r2SCAN gives a normal Si-Si bond with added chlorine near the Si(001)/SiO2 interface in model 2 (at a depth of 1.9 Å in the Si from interface 1) (remark: one site in one model; one charge is only metastable; the passivant doesn't stay bonded at the defect; a lower state of another sort isn't counted; the same calculation in HSE06 missed its lab check) a thermodynamic transition level ε(0/-1) relative to the Si valence band maximum of -0.05 eV.